Calculated properties

Compound  Symmetry  System  Functional  Remark  Result
Al$_{8}$SbAs$_{7}$  F$\bar{4}$3m  Zn-for-Al substitution (ZnAl), ordered alloy, 16e, local environment 3As+1Sb, average bond 2.49 Å  r2SCAN with HSE06 band edges + a polaron self-interaction correction  may be too deep; this method missed its lab check  (0/-) acceptor level above the valence band 0.44 eV; (0/-) acceptor level below the conduction band 1.21 eV
reaction Al(CH3)2Cl* → Al(CH3)2* + Cl* on Al-terminated γ-TiAl(110) precovered with 8.8 CH3 per nm²  -  surface cell area 1.37 nm²  r2SCAN+rVV10//rev-vdW-DF2  the same calculation in rev-vdW-DF2 missed its lab check on clean surfaces' barriers; the layer has a lower arrangement that the search missed; the barrier may be too high, as the path starts above the reactants' lowest state; the saddle has no imaginary mode on a rigid slab; the surface itself rearranges; counts from the reactant's rearranged layer; the top may be too high, as its layer is in a higher form than the reactant's; the search may have missed a lower arrangement of the layer; may include a further rebuilding of the surface; the layer is metastable; the slab's lower magnetic state isn't used  E$_{TS}$ − E(gas-phase reactant) 0.71 eV
NbB2  P6/mmm  Mo on Nb's site  optB86b-vdW on r2SCAN geometries  not checked against measurements  heat of solution of molybdenum (references: bulk Mo and bulk Nb) 1.39 eV
β-Ga$_{2}$O$_{3}$  C2/m  Be-for-Ga substitution paired with a Fe-for-Ga substitution (BeGa–FeGa), global-minimum configuration found for each charge state  DFT (r2SCAN)  not checked against measurements  (0/-) acceptor level above the valence band 1.07 eV; pressure coefficient of ε(0/-1) − E$_{V}$ 7 meV/GPa; d[E$_{C}$ − ε(0/-1)]/dP 38 meV/GPa
gaseous ZrPh(OMe)3  -  name: trimethoxo(phenyl)zirconium  PBE0-D3(BJ)//ωB97X-D3(BJ)  not checked against measurements  vertical ionization energy 8.39 eV; adiabatic ionisation potential (AIP) for forming the rearranged cation 7.57 eV
amorphous SiO$_{2}$ with 4.1 OH groups/nm²  -  O atom (in a molecule with no bond to the surface; bonded to C; accepting 2 H bonds from O) of intact adsorbed HCHO, surface coverage 0.69 nm⁻²  r2SCAN ΔSCF on r2SCAN+rVV10 geometries  not checked against measurements; one small patch, and a learned potential made the glass; the surface is metastable, as it has a lower form; at best metastable, as a reacted form is lower  O 1s binding-energy shift excluding final-state relaxation, relative to O bound to C in gaseous HCHO 1.58 eV
reaction Co(tmeda)Cl2* → Co(CH3N(CH2)CH2CH2N(CH3)CH3)Cl2* + H* on Si-terminated CoSi2(111) precovered with 6.1 Co per nm²  -  1.49 nm² cell, tmeda: tetramethylethylenediamine  harmonic transition-state theory on r2SCAN+rVV10//rev-vdW-DF2  the same calculation in rev-vdW-DF2 missed its lab check on clean surfaces' barriers; an adsorbed state may be short-lived; the barrier may be too high, as the path starts above the reactants' lowest state; may include the slab's own magnetism; may be too fast, as any rise to the separated fragments isn't counted  log10 k$_{f}$(200 °C) in s⁻¹ -1.1; log10 k$_{f}$(300 °C) in s⁻¹ 1.0; log10 k$_{f}$(400 °C) in s⁻¹ 2.6
m-ZrO$_{2}$  -  Cl-for-O substitution paired with a F-for-O substitution (ClO–FO), charge +1, spin 1/2, on the O site with 3 Zr at a mean 2.09 Å and the O site with 3 Zr at a mean 2.09 Å, about C1 symmetry, nucleus: Cl with 3 Zr at 2.45 to 2.64 Å, 1 F at 2.61 Å and 3 O at 2.69 to 2.79 Å, part of the defect, 2.45 Å from the atom with the most spin  DD-PBE0 on HSE06 geometries  the isotropic part lacks core polarization  isotropic part of the ³⁵Cl hyperfine interaction -2.46 MHz; ³⁵Cl dipolar hyperfine constant T (A∥ = a$_{iso}$ + 2T) 0.99 MHz
additional Ba atom in porous low-k organosilicate (SiCOH) containing two CH3 groups for every three Si  -  most stable site in each amorphous cell, cell-averaged  HSE06 on r2SCAN geometries  not checked against measurements; the glass is a bond-switching model  (2+/0) transition level above the valence band 4.48 eV
a-Si$_{3}$N$_{4}$ with coverages of 4.3 nm⁻² for F and 4.3 nm⁻² for NH  -  etch step ClF3(g) → ClF2 (on a further N) + F (on the site's own Si), with none of the surface's bonds parted (the first reaction of ClF3 near the Si-N back bond of (*N)SiF3; once the site has reacted with 2 HF), initial-state d(Si–F) = 1.57, 1.58, 1.58 Å, d(Si–N) = 1.67 Å, 1.16 nm² surface cell  r2SCAN+rVV10  one patch of a glass that a learned potential made; one site of one small amorphous model; the surface is metastable, as it has a lower form  Hirshfeld partial charge on the reacting chlorine in the transition state 0.45 e; Hirshfeld partial charge on the reacting fluorine in the transition state -0.20 e
GaN  -  Sc-for-Ga substitution paired with the N vacancy (ScGa–VN), charge -1, spin 1, about Cs symmetry, nucleus: Ga with 3 N at 1.99 to 2.00 Å, 2.87 Å from the atom with the most spin  DD-PBE0 on HSE06 geometries  the ground state is unsure  e²qQ/h for ⁶⁹Ga 11.1 MHz; atomic spin population (Voronoi partitioning) 0.268 electrons
Y- and Nb-codoped o-ZrO$_{2}$ (Pca2₁), Y at 6.25% and Nb at 6.25% of the cation sublattice  -  (001) layer under equibiaxial strain of +2%, one Zr$_{28}$Y$_{2}$Nb$_{2}$O$_{64}$ special quasi-random cell, domain-wall-free polarization reversal through the tetragonal phase  DFT (r2SCAN)  not checked against measurements; the tetragonal structure is no minimum here, so the path may pass by others  energy offset of the reversed-polarization state from the starting state, without dopant migration -3.2 meV per formula unit; P$_{s}$ along c (ΔP/2) 40.2 μC/cm²
monolayer boron phosphide on a polar monolayer of α-In2Se3-type Ga2Se3  -  2×2 on √3×√3 cells, rotated by 30°, the polar layer strained to fit, the polar layer's dipole away from boron phosphide, which lies on its sixfold side  optB86b-vdW  not checked against measurements  valence band offset (boron phosphide's edge minus the polar layer's) 0.348 eV; valence band edge of boron phosphide relative to the vacuum below the polar layer -4.432 eV; conduction band offset (boron phosphide's edge minus the polar layer's) 0.791 eV; conduction band edge of boron phosphide relative to the vacuum below the polar layer -2.987 eV
Ir  Fm-3m  cleavage through a sheet of Mg on Ir sites in the (111) plane, 3.91 Mg per nm² or 1 per 4 primitive cells of the plane, neutral cell, cut between atomic planes 2.22 Å apart  DFT (r2SCAN)  -  rigid separation energy in the large-separation limit 5.114 J/m2
amorphous InGaZnO$_{4}$ with 6.9 OH/nm²  -  band of the O-H stretch of hydrogen-bonded OH bonded to Ga and In (one mode per cell) at the reacting site before the step O-GaMe2* + H2O → O-GaMe(OH)* + CH4 (earlier: GaMe3 binds at O-H and loses Me as CH4), cell area 1.2 nm²  r2SCAN+rVV10  not checked against measurements; one small patch, and a learned potential made the glass  integrated IR absorption intensity per cell, polarised along the surface normal 6.3 km/mol
gas-phase abstraction Cu(P(CH3)3)Cp + O → Cu(P(CH2)(CH3)2)Cp + OH  -  -  PW6B95-D3(BJ)//ωB97X-D3(BJ)  the same calculation in ωB97M-V missed its lab check on transition metals' reaction enthalpies  ΔH$_{rxn}$ at 298 K -12.5 kJ mol⁻¹
hydrogen-terminated 4H-SiC(0001) with one Si-H bond per top-layer Si atom  -  etch step (*C)3Si(OH) + H2O(g) → (*C)2Si(OH)2 + *CH (H2O breaking the Si-C back bond), 0.98 nm² surface cell  r2SCAN+rVV10  on the hexagonally stacked one of this polytype's two terraces  Si–O distance of the newly created bond at the product geometry 1.66 angstrom; C–H distance of the newly created bond at the product geometry 1.08 angstrom
monoclinic (P21/c) HfO$_{2}$ with La on 3.12% and Y on 3.12% of cation sites and compensating vacancies on 1.56% of O sites  -  stress-free, Hf$_{30}$LaYO$_{63}$ SQS supercell, one configuration  DFT (r2SCAN)  -  average clamped static dielectric constant 18.1; lowest principal static dielectric constant at constant strain 15.3; middle principal static relative permittivity at fixed strain 19.0; highest principal static k value at fixed strain 20.1
α-Ga$_{2}$O$_{3}$ (R-3c) with a 6.25% Ti fraction on the Ga sublattice (2.6×10²¹ cm⁻³)  -  periodic neutral doping, host r2SCAN lattice, site symmetry 1, without spin-orbit coupling  TASK on r2SCAN geometries  not checked against measurements; another form is close in energy, and other methods may prefer it  magnetic moment per impurity atom 1 μB; spin magnetic moment at the Ti site 0.94 μB; moment carried by the atoms neighbouring titanium -0.08 μB
Ga-Zn-O in the amorphous phase (Ga:Zn at. ratio 1:5)  -  Ga atom (bonded to 5 O; 3.76 Å from the defect) at interstitial H (charge -1; as a hydroxyl; nearest metals Zn at 2.3 Å, Zn at 2.3 Å, Zn at 2.4 Å, Zn at 2.4 Å and Zn at 2.5 Å)  DFT (r2SCAN)  not checked against measurements; a learned potential made the glass; it may ionize in a larger cell; metals trap two of the electrons, and in HSE06 such forms are almost never as stable as charge +1; includes a lasting rearrangement of the glass; without the cell's charged background, about 0.2 eV higher per unit of positive charge; with the core hole its sign may differ  Ga 1s binding energy shift in the initial-state approximation, relative to the Ga mean in the pristine film -0.02 eV; initial-state Ga 1s core-level binding energy shift relative to the same atom in the defect-free structure -0.17 eV
TaN  P$\bar{6}$2m  Ti diffusion via vacancies, substituting for Ta, as a complex with a vacant Ta site  DFT (r2SCAN)  -  Bader charge on Ti in the most stable configuration 1.73 e; local magnetic moment on Ti in the most stable configuration 0 μB; defect relaxation volume in the ground state -5.7 Å3; nearest titanium-nitrogen separation in the lowest-energy state 2.16 angstrom
gaseous Ba2(C9H19N4)4 in the saturated vapor over solid Ba2(C9H19N4)4 (C9H19N4 has SMILES CC(=CC(C)=NN(C)C)[N-]N(C)C)  -  molecular solid, space group: P$\bar{1}$, formula units per primitive cell: 1  rev-vdW-DF2  this method missed its lab check on differences between like compounds; melting and decomposition are ignored; this method overstates metal-organics' vapor pressures, on average over tenfold; a very soft mode may overstate the entropy and pressure; this functional's sublimation energies depend on the pseudopotentials  equilibrium mole fraction at the temperature corresponding to a vapor pressure of 1 mmHg 1.8e-05
Si  -  S at a substitutional site paired with the N interstitial (S$_\text{Si}$–N$_\text{i}$), charge 0, spin 1/2, about Cs symmetry, nucleus: Si with 1 N at 1.77 Å and 3 Si at 2.24 to 2.34 Å, 4.38 Å from the atom with the most spin  DD-PBE0 on HSE06 geometries  the cell is far too small for this state  atomic spin population (Voronoi partitioning) 0.013 electrons
Na$_{2}$Si$_{2}$O$_{5}$ (amorphous)  -  reaction Si-O + HF → Si-F + H-O of one molecule with one Si-O bond, site selected as typical, Si–O distance 1.61 Å, first shell of 4 O for the attacked Si and 2 Si for the leaving O, Si–O–Si = 162°  r2SCAN+rVV10  barely checked against measurements; a learned potential made the glass; other bonds change too; probably about 0.2 eV too low, to judge by coupled cluster on molecules; the search is unsure in glasses with a metal; leaves out any barrier to the bond's final parting; a higher saddle may lie on the way  TS energy (relative to the isolated molecule and bare glass) 0.78 eV